Simulation summary

Crystal	System	Method	Remark	¹¹⁵In NMR quadrupolar coupling parameter C_Q [MHz]	Electric field gradient asymmetry parameter
amorphous InGaZnO4	In atom (bonded to 5 O; 3.84 Å from the defect) at an O vacancy holding one H (charge -1; as H on metal; the missing O was bonded to 1 In, 2 Ga and 1 Zn; nearest metals Zn at 1.8 Å, Ga at 2.2 Å, Ga at 2.4 Å, In at 2.5 Å and Ga at 2.9 Å)	r2SCAN	such values missed their lab check, which had only other elements; a learned potential made the glass; it may ionize in a larger cell; metals trap two of the electrons, and in HSE06 such forms are almost never as stable as charge +1; includes a lasting rearrangement of the glass	258	0.44